Calculated properties

According to LDA, N substituting for O in alpha-quartz SiO2 [P3221] (1 in 18) has a calculated widest gap near the Fermi level of 4.290 eV and a calculated gap between filled and empty levels of 0.394 eV. In experiments on undoped SiO2 (quartz, P3121), the band gap is 9.0 eV (approximate).
According to PBEsol, the point defect V_C^{×} in Si2CGe [P-4m2, tetragonal] (32-atom cell) has a mean outward shift of the defect site's first shell of neighbours of -0.198 Å and a largest shift of a host atom of 0.326 Å.
At the GFN1-xTB (tight binding) level, Al6P4SbAs [Cm] shows a shear modulus (Hill average) of 33.28 GPa, a Young's modulus (Hill average) of 86.17 GPa and a highest zone-centre vibration of the computed cell of 417.8 cm⁻¹.
According to PBE, a (001) slab of ordered Mg0.8Zn0.2O [Immm, orthorhombic] (22.6 Å film) has an ionization potential of 4.63 eV.